First-principles data

YHf2NbO8 in P2/c, #13 by DFT (r2SCAN) -> net magnetic moment μ 0.00 Bohr magnetons per atom
ScTiCo6 in Fm-3m, #225 by DFT (r2SCAN) -> net magnetic moment μ 0.83 Bohr magnetons per atom
BaPbS2 in R-3m, #166 by r2SCAN+rVV10 -> net magnetic moment μ 0.00 Bohr magnetons per atom
scheelite-type YVO4 in I41/a, #88 by r2SCAN+rVV10 -> net magnetic moment μ 0.00 Bohr magnetons per atom
LiSrSb in P-62m, #189 by DFT (LDA) -> net magnetic moment μ 0.00 Bohr magnetons per atom
Li8Ba in P-3m1, #164 by DFT (r2SCAN) -> net magnetic moment μ 0.08 Bohr magnetons per atom
RbCeNi2As2 in P-3m1, #164 by DFT (r2SCAN) -> net magnetic moment μ 0.00 Bohr magnetons per atom
HIO3 in P212121 by HSE06+D3 -> net magnetic moment μ 0.00 Bohr magnetons per atom
ReSnAs in C2/m, #12 by r2SCAN+rVV10 -> net magnetic moment μ 0.00 Bohr magnetons per atom
Tl2Pb2Te3 in R-3m by optB86b-vdW -> net magnetic moment μ 0.00 Bohr magnetons per atom
ZrAl3-type Pd3Tl in I4/mmm by DFT (r2SCAN) -> net magnetic moment μ 0.00 Bohr magnetons per atom
marcasite-type RuSb2 by DFT (r2SCAN) -> net magnetic moment μ 0.00 Bohr magnetons per atom
RbKAu in Pnma, #62 by DFT (r2SCAN) -> net magnetic moment μ 0.00 Bohr magnetons per atom
HoIrGe2 in Immm, #71 by DFT (r2SCAN) (remark: 4f moments left out) -> net magnetic moment μ 0.00 Bohr magnetons per atom
MgPoF6 in R-3, #148 by DFT-PBEsol -> net magnetic moment μ 0.00 Bohr magnetons per atom
CaThF6 in P321, #150 by hybrid DFT (HSE06) -> net magnetic moment μ 0.00 Bohr magnetons per atom
Ti2RuC in P4/mmm, #123 by DFT (r2SCAN) -> net magnetic moment μ 0.00 Bohr magnetons per atom
AcF3 in Pmmn, #59 by DFT (r2SCAN) -> net magnetic moment μ 0.00 Bohr magnetons per atom
Tl2AgCuI4 in I-42m by r2SCAN+rVV10 -> net magnetic moment μ 0.00 Bohr magnetons per atom
La5Sn3 in I4/mcm, #140 by DFT (r2SCAN) (remark: the magnetic order is undecided) -> net magnetic moment μ 0.41 Bohr magnetons per atom
CaNi2Zn3 in P6/mmm, #191 by DFT (r2SCAN) -> net magnetic moment μ 0.00 Bohr magnetons per atom
LiBF4 in I41/a by r2SCAN+rVV10 -> net magnetic moment μ 0.00 Bohr magnetons per atom
Eu3Rh8B6 in Fmmm, #69 by DFT (r2SCAN) -> net magnetic moment μ 1.19 Bohr magnetons per atom
Mg4NiGeH4 in P-42m, #111 by r2SCAN+rVV10 -> net magnetic moment μ 0.00 Bohr magnetons per atom